SnGeTe2 in R3m was studied in r²SCAN, where its shear modulus μ equals 13 GPa and its Young's modulus of elasticity equals 32 GPa.

Within r²SCAN, a MnFe8Rh3(102) slab in Pmmm is found to have a surface energy of 2.5 J/m^2.

Within r²SCAN, MgAg2Sn in Fm-3m is found to have a current spin polarization (I_maj − I_min)/(I_maj + I_min) of 0.00 %, a lowest plasma frequency ωp along any direction of 5.63 eV, a ħω_p (largest principal component) of 5.63 eV, a ρλ product of 15.1 10⁻¹⁶ Ω m², a product of bulk resistivity and mean free path along the most favourable axis of 15.1 10⁻¹⁶ Ω m² and a resistivity–mean free path product along the least favorable axis of 15.1 10⁻¹⁶ Ω m².

Within r2SCAN+rVV10, HgAlSi5As3 in P1 is found to have a calculated bandgap energy of 1.1 eV.